First-principles data

RPA@PBEsol gives the tungsten vanadium titanium carbide WVTiC₃ (#174) (remark: doubtful: it includes the strain energy of another functional's geometry) a formation energy of -0.10 eV per atom.
PBEsol predicts that CaPtGeSi₂ (#107) (remark: without LO-TO splitting) has a highest optical phonon frequency at Γ of 351 cm⁻¹.
PET-MAD-S 1.6 (machine-learned potential) gives the lanthanum silver telluride LaAgTe (#129) (under uniaxial strain of +0.75% in the [100] direction) a softest optical mode frequency at q = 0 (negative if unstable) of 32.50 cm⁻¹.
HSE06 predicts that the beryllium zinc selenide BeZnSe₂ (#122) has a calculated band gap of 3.61 eV.